Calculated properties

* V2Pd (P4/nmm): DFT (PBEsol) volume 14 Å³/atom
* hexagonal ZrCuSi (#187): rev-vdW-DF2 volume 16 Å³/atom